Simulation summary

According to r²SCAN+rVV10, the reaction HfCp(NMe2)3 → C11H22HfN3* + H* (by C-H scission, on the surface's metal atoms; HfCp(NMe2)3 = (cyclopentadienyl)tris(dimethylamido)hafnium) on Ru(0001) with O adatoms occupying 25% of the hcp hollow sites in a (2×2) array (1.01 nm² periodic slab model) (remark: this method missed its lab check on barriers; crowded by its periodic images; the adsorbed molecule has a nearly broken bond) has a reaction barrier from the adsorbed state of 0.49 eV. At the transition-state theory on r²SCAN+rVV10 level, the reaction O-H* + MoF6 → O-MoF5* + HF on aminated monoclinic HfO2(001) with 3.8 × 10¹⁴ cm⁻² bridging NH2 and 3.8 × 10¹⁴ cm⁻² bridging OH (1.06 nm² surface unit cell, gas-phase pressure of 10 Pa) (remark: this method missed its lab check on sticking probabilities; a lower path may exist; the slab has a lower form) shows a log10(k_rev/s⁻¹) at 250 °C of 10.0 and a base-10 logarithm of the reactive sticking coefficient, 250 °C of -0.2. According to optB88-vdW//r²SCAN+rVV10, tris(dimethylamino)silane adsorbed on a full inhibitor layer of aniline (bound by aniline → C6H6N* + ½ H2; 5.4 per nm²) on clean (111) surface of copper (1.48 nm² periodic slab model) (remark: not checked against measurements) has an E_ads of the molecule (negative = bound) of -0.62 eV. According to transition-state theory on rev-vdW-DF2//r²SCAN+rVV10, HfCl4 adsorbed on a full inhibitor layer of (3-aminopropyl)triethoxysilane (bound by APTES → SiC9H22NO3* + H*; 1.7 per nm²) on NH2/NH-terminated amorphous Si3N4 (4.3 NH2/nm², 4.3 NH/nm²) (1.16 nm² periodic slab model) (remark: not checked against measurements; one patch of a glass that a learned potential made; the reference layer relaxed to a lower form; the slab has a lower form; with estimated vibrations) has an Arrhenius activation energy E_a,des for desorption of the intact molecule, T = 250 °C of 1.62 eV, a common logarithm of k_des in s⁻¹ for the molecularly adsorbed species leaving intact at 150 °C of -2.1, a common logarithm of k_des in s⁻¹ for the molecularly adsorbed species leaving intact at 250 °C of 1.6 and a common logarithm of k_des in s⁻¹ for the molecularly adsorbed species leaving intact at 350 °C of 4.1. According to transition-state theory on rev-vdW-DF2//r²SCAN+rVV10, H2 adsorbed on Cu2O(100) with 5.6 bridging OH per nm² (a model of copper's native oxide), carrying the product of O-H* + CoCp2 → O-Co(C5H5)* + CpH (1.43 nm² periodic slab model) (remark: not checked against measurements; a bond of the adsorbed molecule is much longer than in the gas; the precursor's own reaction is doubtful) has a common logarithm of k_des in s⁻¹ for the molecularly adsorbed species leaving intact at 150 °C of 12.9. According to r²SCAN+rVV10, the reaction Mo(NMe2)3* + H2 → MoH(NMe2)2* + HNMe2 on amorphous WO3 with 4.1 OH per nm² (a model of tungsten's native oxide), carrying the product of O-H* + Mo(NMe2)4 → O-Mo(NMe2)3* + HNMe2 (1.46 nm² periodic slab model) (remark: not checked against measurements; one patch of a glass that a learned potential made; the precursor's own reaction is doubtful) has a reaction barrier from the adsorbed state of 0.93 eV, a TS energy relative to separated reactants of 0.85 eV, a ΔE_r for forming the adsorbed products from the non-interacting reactants of -0.19 eV, a ΔE, separated reactants → separated products of 0.93 eV and a desorption energy of the gaseous by-product of 1.12 eV. At the transition-state theory on optB88-vdW//r²SCAN+rVV10 level, triisobutylaluminium adsorbed on a full inhibitor layer of (dimethylamino)trimethylsilane (bound by SiMe3(NMe2) + H* → SiC3H9* + C2H7N; 2.8 per nm²) on amorphous SiO2 with 4.1 OH per 100 Å² of surface (1.45 nm² periodic slab model) (remark: not checked against measurements; one patch of a glass that a learned potential made; the slab has a lower form; with estimated vibrations) shows a common logarithm of k_des in s⁻¹ for the molecularly adsorbed species leaving intact at 150 °C of 8.8, a common logarithm of k_des in s⁻¹ for the molecularly adsorbed species leaving intact at 250 °C of 10.8 and a common logarithm of k_des in s⁻¹ for the molecularly adsorbed species leaving intact at 350 °C of 12.2. At the r²SCAN+rVV10 level, the reaction Ru(EtCp)2 → C14H17Ru* + H* (by C-H scission; Ru(EtCp)2 = bis(ethylcyclopentadienyl)ruthenium) at a full inhibitor layer of (dimethylamino)trimethylsilane (bound by SiMe3(NMe2) → SiC5H14N* + ½ H2; 1.9 per nm²) on clean (111) surface of iridium (1.59 nm² periodic slab model) shows a reacting C-H distance at the transition state of 1.55 Å, a reacting H-Ir distance at the transition state of 1.59 Å and a reacting C-Ir distance at the transition state of 2.27 Å. At the rev-vdW-DF2//r²SCAN+rVV10 level, the reaction Ru(EtCp)(NC4H4) → C11H12NRu* + H* (by C-H scission, on the surface's metal atoms; Ru(EtCp)(NC4H4) = (ethylcyclopentadienyl)(pyrrolyl)ruthenium) at a full inhibitor layer of aniline (bound by aniline → C6H6N* + ½ H2; 4.5 per nm²), less one molecule per cell, on pristine (100) surface of TiN (1.78 nm² periodic slab model) (remark: not checked against measurements) shows a TS energy relative to separated reactants of 0.63 eV, a reaction barrier from the adsorbed state of 1.16 eV and a transition-state destabilization by the inhibitor (positive if raised), inhibited minus uninhibited surface at their respective best sites of 0.91 eV. At the rev-vdW-DF2//r²SCAN+rVV10 level, the reaction Zr(NMe2)4 → C8H23N4Zr* + H* (by C-H scission; Zr(NMe2)4 = tetrakis(dimethylamido)zirconium) at a full inhibitor layer of butanethiol (bound by BuSH → C4H9S* + ½ H2; 6.1 per nm²), less one molecule per cell, on clean (110) surface of tungsten (1.48 nm² periodic slab model) (remark: not checked against measurements; from a constrained structure, not a true saddle; the reference layer relaxed to a lower form) shows a TS energy relative to separated reactants of 3.81 eV, a reaction barrier from the adsorbed state of 4.40 eV and a transition-state destabilization by the inhibitor (positive if raised), inhibited minus uninhibited surface at their respective best sites of 7.02 eV. According to transition-state theory on HSE06-D3(BJ)//r²SCAN+rVV10, the reaction C4H9O3P* + H* → C4H10 + O3P* at a full inhibitor layer of butylphosphonic acid (bound by BuPO3H2 → PC4H10O3* + H*; 2.8 per nm²) on wurtzite CoO(0001) with 5.7 bridging OH per nm² (a model of cobalt's native oxide) (1.40 nm² cell) (remark: r2SCAN+rVV10 missed its lab check on layers' densities and losses; a product that is written as adsorbed lies loose; its electronic state is in doubt; other bonds change too) has an E_a for desorption of the gaseous product (Arrhenius, 250 °C) of 0.43 eV and a base-10 logarithm of the product desorption rate constant in s⁻¹ at 250 °C of 12.0. At the transition-state theory on rev-vdW-DF2//r²SCAN+rVV10 level, H2 adsorbed on amorphous Ta2O5 with 4.7 OH per nm², carrying the product of O-H* + RuCp2 → O-Ru(C5H5)* + CpH (1.27 nm² cell) (remark: not checked against measurements; a bond of the adsorbed molecule is much longer than in the gas; one patch of a glass that a learned potential made; the reference surface relaxed to a lower form; the slab has a lower form) shows an Arrhenius activation energy E_a,des for desorption of the intact molecule, T = 250 °C of 0.28 eV, a common logarithm of k_des in s⁻¹ for the molecularly adsorbed species leaving intact at 150 °C of 12.1 and a common logarithm of k_des in s⁻¹ for the molecularly adsorbed species leaving intact at 250 °C of 12.8. At the r²SCAN+rVV10 level, the reaction InCp → C5H4In* + H* (by C-H scission; InCp = (cyclopentadienyl)indium) at a full inhibitor layer of butanethiol (bound by BuSH → C4H9S* + ½ H2; 5.9 per nm²) on clean (110) surface of molybdenum (1.54 nm² periodic slab model) (remark: not checked against measurements; the inhibitors move aside, over an unknown barrier; the top may be a constrained point on the way into the layer) shows a TS energy relative to separated reactants of 2.71 eV and a transition-state destabilization by the inhibitor (positive if raised), inhibited minus uninhibited surface at their respective best sites of 5.10 eV. According to r²SCAN+rVV10, the reaction [C2H3O2]* + MoO2(acac)2 → acac* + [C2H3O2]MoO2(acac)* (MoO2(acac)2 = bis(acetylacetonato)dioxomolybdenum) at a full inhibitor layer of acetic acid (bound by AcOH + OH* → C2H3O2* + H2O; 5.4 per nm²), less one molecule per cell, on amorphous Al2O3 with 7.2 OH per 100 Å² of surface (1.11 nm² periodic slab model) (remark: not checked against measurements; from a constrained structure, not a true saddle; one patch of a glass that a learned potential made; the reference layer relaxed to a lower form; the slab has a lower form) has a TS energy relative to separated reactants of 1.23 eV and a reaction barrier from the adsorbed state of 2.43 eV. At the transition-state theory on rev-vdW-DF2//r²SCAN+rVV10 level, (cyclopentadienyl)tris(dimethylamido)hafnium adsorbed on Si(100)-(2×1), with one Cl on each dimer atom (1.18 nm² cell, gas at 10 Pa) (remark: not checked against measurements; an electron probably moves on adsorption) shows a base-10 logarithm of the equilibrium fractional coverage of the intact adsorbate at 250 °C, without reactions of -10.4. According to ωB97M-V//r²SCAN+rVV10, the reaction Ge-H* + Hf(NMe2)4 → Ge-Hf(NMe2)3* + HNMe2 (Hf(NMe2)4 = tetrakis(dimethylamido)hafnium) on Ge(100)-(2×1), with one H on each dimer atom (1.28 nm² cell) (remark: r2SCAN+rVV10 missed its lab check on barriers) has a reaction barrier from the adsorbed state of 0.54 eV and a TS energy relative to separated reactants of -0.27 eV.